Compound  System  Functional  Remark  Result
3-layer InSe slab with the stacking sequence AbbA BccB CaaC  stacking listed bottom to top, anions in uppercase  rev-vdW-DF2  not checked against measurements  a (fixed at the monolayer value) 4.035 Å; binding energy per interface between layers 15.87 meV/Å²; electrostatic potential jump from the vacuum below to the vacuum above -15.1 mV; 2D polarization P$_z$ (+z upward, normal to the layers) -0.134 pC/m
AbA/BaB/AbA-stacked 3-layer MoS$_2$  stacking listed bottom to top, anions in uppercase  r2SCAN+rVV10  -  a (fixed at the monolayer value) 3.171 Å
a 3-layer stack of WSe2 in AbA BaB AbA stacking  sites lettered from the bottom, anions in capitals  r2SCAN+rVV10  -  a (fixed at the monolayer value) 3.303 Å
stack of α-In2Se3 (fourfold side up), α-In2Se3 (fourfold side down) and α-In2Se3 (fourfold side down) (bottom to top) in AcBbA BaAcB AbBcA stacking  stacking listed bottom to top, anions in uppercase  rev-vdW-DF2  not checked against measurements  a (fixed at the monolayer value) 4.057 Å
5-layer stack of WS2 in AbA BcB CbC BcB CbC stacking  stacking listed bottom to top, anions in uppercase  LDA  not checked against measurements  a (fixed at the monolayer value) 3.131 Å; electrostatic potential jump from the vacuum below to the vacuum above -79.1 mV; 2D polarization P$_z$ (+z upward, normal to the layers) -0.700 pC/m
a 4-layer stack of H-MoTe2 in AbA CaC AbA BaB stacking  sites lettered from the bottom, anions in capitals  r2SCAN+rVV10  -  a (fixed at the monolayer value) 3.536 Å
5-layer stack of BN in Ab Bc Ca Bc Cb stacking  stacking listed bottom to top, anions in uppercase  r2SCAN+rVV10  -  a (fixed at the monolayer value) 2.498 Å
a stack of MoS2, WS2 and WS2 (bottom to top) in AbA CaC BcB stacking  sites lettered from the bottom, anions in capitals, strained to a common lattice  optB86b-vdW  not checked against measurements  lattice parameter 3.166 Å; binding energy per interface between layers 25.03 meV/Å²; electrostatic potential jump from the vacuum below to the vacuum above 150.7 mV; 2D polarization P$_z$ (+z upward, normal to the layers) 1.334 pC/m
antiparallel BL PtS$_2$ in the AbC AcB → AbC BaC sliding transition  biaxial strain ε = +4%, site order: bottom to top, uppercase = anion  optB86b-vdW  not checked against measurements  lattice constant set equal to that of the correspondingly strained monolayer 3.686 Å; change in electrostatic potential difference across the slab (vacuum above minus vacuum below) -196.3 mV; switchable 2D polarization (half the absolute change in out-of-plane dipole moment per unit area) 0.869 pC/m; single-layer 2D elastic constant C$_{11}$ 76.4 N/m; single-layer 2D elastic constant C$_{12}$ 12.8 N/m
MoSe$_2$/MoSe$_2$/WSe$_2$ trilayer (bottom to top) with AbA CaC AbA stacking  sites labeled bottom to top, uppercase for anions and lowercase for cations, strained to the same lattice parameter  LDA  not checked against measurements  lattice parameter 3.247 Å; electrostatic potential jump from the vacuum below to the vacuum above 47.5 mV; 2D polarization P$_z$ (+z upward, normal to the layers) 0.421 pC/m
a bilayer of α-In2Se3-type Ga2Se3 (fourfold side up) on α-In2Se3-type Ga2Se3 (fourfold side down) sliding from AbBcA BaCcB to AbBcA CbAaC stacking  sites lettered from the bottom, anions in capitals  LDA  not checked against measurements  a (fixed at the monolayer value) 3.736 Å; change in electrostatic potential difference across the slab (vacuum above minus vacuum below) -132.3 mV; switchable 2D polarization (half the absolute change in out-of-plane dipole moment per unit area) 0.586 pC/m; maximum shear stress along the interlayer sliding path 365 MPa; single-layer 2D elastic constant C$_{11}$ 96.1 N/m; single-layer 2D elastic constant C$_{12}$ 38.0 N/m
1L PtS$_2$ sliding on 1L HfS$_2$ in parallel orientation from AbC-AbC to AbC-BcA stacking  sites labeled bottom to top, uppercase for anions and lowercase for cations, strained to the same lattice parameter  LDA  not checked against measurements  lattice parameter 3.540 Å; change in electrostatic potential difference across the slab (vacuum above minus vacuum below) 129.2 mV; switchable 2D polarization (half the absolute change in out-of-plane dipole moment per unit area) 0.572 pC/m; sliding barrier (out of AbC AbC stacking) 46.78 meV per unit cell; sliding barrier per area (out of AbC AbC stacking) 4.311 meV/Å²; sliding barrier (out of AbC BcA stacking) 4.04 meV per unit cell
3-layer stack of WSi2N4 in AbBcBbA BcCaCcB CaAbAaC stacking  stacking listed bottom to top, anions in uppercase  LDA  not checked against measurements  a (fixed at the monolayer value) 2.885 Å; electrostatic potential jump from the vacuum below to the vacuum above 280.1 mV; 2D polarization P$_z$ (+z upward, normal to the layers) 2.480 pC/m
bilayer of WSSe (S-W-Se from the bottom) on MoSSe (Se-Mo-S from the bottom) sliding from AbA BcB to AbA CaC stacking  sites labeled bottom to top, uppercase for anions and lowercase for cations, strained to the same lattice parameter  r2SCAN+rVV10  not checked against measurements  lattice parameter 3.236 Å; biaxial strain of the MoSSe (Se-Mo-S from the bottom) layer 0.02 %; magnitude of the electrostatic potential step across a lone MoSSe layer on this lattice 0.741 V; biaxial strain of the WSSe (S-W-Se from the bottom) layer -0.02 %; magnitude of the electrostatic potential step across a lone WSSe layer on this lattice 0.716 V; change in electrostatic potential difference across the slab (vacuum above minus vacuum below) 128.0 mV
a bilayer of WSSe (S-W-Se from the bottom) sliding from AbA BcB to AbA CaC stacking  sites lettered from the bottom, anions in capitals  LDA  not checked against measurements  a (fixed at the monolayer value) 3.191 Å; change in electrostatic potential difference across the slab (vacuum above minus vacuum below) 150.6 mV; switchable 2D polarization (half the absolute change in out-of-plane dipole moment per unit area) 0.667 pC/m; sliding barrier (out of AbA BcB stacking) 22.95 meV per unit cell; sliding barrier per area (out of AbA BcB stacking) 2.603 meV/Å²; barrier to in-plane interlayer translation out of AbA CaC stacking 13.42 meV per unit cell
antiparallel bilayer of SnSe2 on GaSe sliding from AbbA BaC to AbbA CbA stacking  sites labeled bottom to top, uppercase for anions and lowercase for cations, strained to the same lattice parameter  rev-vdW-DF2  not checked against measurements  lattice parameter 3.809 Å; change in electrostatic potential difference across the slab (vacuum above minus vacuum below) 9.9 mV; switchable 2D polarization (half the absolute change in out-of-plane dipole moment per unit area) 0.044 pC/m
a 6-layer stack of MoSe2 in AbA BcB CaC AbA BcB CaC stacking  sites lettered from the bottom, anions in capitals  rev-vdW-DF2  not checked against measurements  a (fixed at the monolayer value) 3.294 Å; binding energy per interface between layers 22.61 meV/Å²; electrostatic potential jump from the vacuum below to the vacuum above -274.1 mV; 2D polarization P$_z$ (+z upward, normal to the layers) -2.427 pC/m
antiparallel BL SnSe$_2$ in the AbC AcB → AbC BaC sliding transition  out-of-plane pressure of 1 GPa, stacking labeled bottom to top, anions in uppercase  r2SCAN+rVV10  not checked against measurements  a (fixed at the monolayer value) 3.816 Å; change in electrostatic potential difference across the slab (vacuum above minus vacuum below) -50.9 mV; switchable 2D polarization (half the absolute change in out-of-plane dipole moment per unit area) 0.226 pC/m; E$_{barrier}$ for interlayer sliding 30.59 meV per unit cell; lateral sliding barrier divided by the in-plane cell area 2.426 meV/Å²; maximum shear stress along the interlayer sliding path 549 MPa
α-In$_2$Se$_3$-type Ga$_2$S$_3$ monolayer  with -2% biaxial strain applied, after relaxing an initially polar structure, 4-fold metal sites below 6-fold metal sites  r2SCAN+rVV10  not checked against measurements  lattice parameter 3.521 Å; thickness measured from the bottom atomic plane to the top atomic plane 5.98 Å; height of the middle anion above the metals' mean 0.315 Å; 2D polarization P$_z$ (+z upward, normal to the layers) -14.62 pC/m; V(top vacuum) − V(bottom vacuum) -1.651 V; mean in-plane 2D stress (positive if tensile) -3.54 N/m
antiparallel BL HfSe$_2$ in the AbC AcB → AbC BaC sliding transition  biaxial strain ε = -4%, site order: bottom to top, uppercase = anion  r2SCAN+rVV10  not checked against measurements  lattice constant set equal to that of the correspondingly strained monolayer 3.598 Å; change in electrostatic potential difference across the slab (vacuum above minus vacuum below) -164.8 mV; switchable 2D polarization (half the absolute change in out-of-plane dipole moment per unit area) 0.730 pC/m; binding energy per area between adjacent layers 18.40 meV/Å²; E$_{barrier}$ for interlayer sliding 12.07 meV per unit cell; lateral sliding barrier divided by the in-plane cell area 1.076 meV/Å²